1. hexagonal AuBiO2 in P63/mmc: DFT-PBEsol total (electronic + ionic) dielectric constant 44
2. LiSb3O4Br2 in Amm2: r²SCAN+D4 total (electronic + ionic) dielectric constant 39
3. tetragonal LiCa2AlSe4 in I-4: DFT-PBEsol total (electronic + ionic) dielectric constant 7
4. monoclinic SnSi4O9 in C2: DFT-PBEsol total (electronic + ionic) dielectric constant 15
5. SrZnSSe in R3m: DFT-PBEsol total (electronic + ionic) dielectric constant 34
6. triclinic AlPS2Se2 in P1: DFT-PBEsol total (electronic + ionic) dielectric constant 9
7. monoclinic GaSc2InN4 in P2/m: DFT-PBEsol total (electronic + ionic) dielectric constant 65
8. 4H-zinc monosulfide in P63mc, +2% [0001] uniaxial strain, lateral dimensions fixed: DFT-PBEsol total (electronic + ionic) dielectric constant 9 [measured: unstrained ZnS (sphalerite, F-43m): static permittivity 8.3 (mineral)]
9. monoclinic K3Rb3H4Cl2 in C2: DFT-PBEsol total (electronic + ionic) dielectric constant 9
10. enstatite (magnesium metasilicate), strained +4.5% in shear between [010] and [001]: DFT-PBEsol total (electronic + ionic) dielectric constant 7 [measured: unstrained MgSiO3 (enstatite, Pbca): static permittivity 8.23]
11. triclinic C11H20P2O3 in P1: r²SCAN+D3(BJ) (remark: doubtful: the cell isn't fully relaxed) total (electronic + ionic) dielectric constant 3
12. BaSrSTe in R3m: DFT-PBEsol total (electronic + ionic) dielectric constant 13